Calculated properties

1. Al5W [P6322], interstitial N next to a vacancy of Al, vacancy on the 6g Al site: RPBE (remark: not checked against measurements; probably only metastable against splitting into two defects) ΔE<sub>f</sub> relative to the most stable N site (Al-rich limit set by E<sub>f</sub> = 0 for a native defect) 1.88 eV, ΔE<sub>f</sub> relative to the most stable N site (W-rich limit set by E<sub>f</sub> = 0 for a native defect) 1.40 eV, ΔE<sub>f</sub> relative to the most stable N site (midpoint chemical potentials) 1.64 eV
2. Si2 Ti1 [Cmcm], N-vacancy pair (N<sub>i</sub>–V<sub>Ti</sub>): DFT-PBEsol (remark: not checked against measurements) ΔE<sub>f</sub> relative to the most stable N site (Ti-rich limit set by E<sub>f</sub> = 0 for a native defect) 2.01 eV, ΔE<sub>f</sub> relative to the most stable N site (Si-rich limit set by E<sub>f</sub> = 0 for a native defect) 0.00 eV, ΔE<sub>f</sub> relative to the most stable N site (midpoint chemical potentials) 0.20 eV
3. Al6 Re1 [Cmcm], N-vacancy pair (N<sub>i</sub>–V<sub>Al</sub>), vacancy on the 8f Al site, in a hole beside the vacant site: RPBE (remark: not checked against measurements; only metastable, as the same atoms are lower as a pair) ΔE<sub>f</sub> relative to the most stable N site (Al-rich limit set by E<sub>f</sub> = 0 for a native defect) 1.71 eV, ΔE<sub>f</sub> relative to the most stable N site (Re-rich limit set by E<sub>f</sub> = 0 for a native defect) 1.13 eV, ΔE<sub>f</sub> relative to the most stable N site (midpoint chemical potentials) 1.34 eV
4. Al3 Zr4 [P6/mmm], rearranged defect that started as N on the Zr site, initial position: Zr(2e): RPBE (remark: not checked against measurements; a host atom left its site as it relaxed; it's magnetic in only some functionals) ΔE<sub>f</sub> relative to the most stable N site (Zr-rich limit set by E<sub>f</sub> = 0 for a native defect) 2.03 eV, ΔE<sub>f</sub> relative to the most stable N site (Al-rich limit set by E<sub>f</sub> = 0 for a native defect) 0.84 eV, ΔE<sub>f</sub> relative to the most stable N site (midpoint chemical potentials) 1.43 eV